DFT results

atomic Al adsorbed on Al/Ru-terminated RuAl(110) | rev-vdW-DF2 | nearest-neighbour Al_ads–Ru_surf distance: 2.41 Å | shortest bond between an Al atom of the adsorbate and an Al atom of the surface: 2.84 Å